First-principles data

| crystal | space group | case | functional | result |
|---|---|---|---|---|
| calcium zinc silicide (CaZnSi) | No. 194 | neutral vacant zinc site (Vac(Zn)), 54 atoms per supercell | LDA | density of states within about 0.4 eV of the Fermi energy 0.260 states/eV per atom |
| SrMgPd2Ga | I-4m2 | neutral Sr interstitial, 25-atom cell | PBEsol | density of states within about 0.4 eV of the Fermi energy 0.443 states/eV per atom |
| Ca2CuAl3 intermetallic | No. 194 | - | PBEsol | density of states within about 0.4 eV of the Fermi energy 0.437 states/eV per atom; GH 45.04 GPa; modulus of elasticity (Hill average) 109.2 GPa; stiffness matrix element C11 123.9 GPa; stiffness matrix element C12 34.34 GPa; stiffness matrix element C13 29.89 GPa |
| platinum silicide (Pt2Si) | No. 189 | nickel replacing platinum (Ni(Pt)) (11-fold site), with 8.33% nickel | r2SCAN+SOC | density of states within about 0.4 eV of the Fermi energy 0.208 states/eV per atom |